First-principles data

Formula & Symmetry & Method & Reflectance at a wavelength of 450 nm [%] & Reflectance at a wavelength of 550 nm [%] & Reflectance at a wavelength of 633 nm [%] & Reflectance at a wavelength of 650 nm [%] \\
\hline
V5RuGa2 & P-4m2 & r²SCAN & 60 & 59 & 61 & 61 \\
BaMg$_{2}$Pt$_{2}$ & I4/mmm, No. 139 & r²SCAN & 46 & 47 & 45 & 45 \\
Y3ZnN & Pnma & r²SCAN & 44 & 43 & 44 & 44 \\
Ca$_{2}$RhPtN & P4/mmm, No. 123 & r²SCAN & 52 & 61 & 65 & 65 \\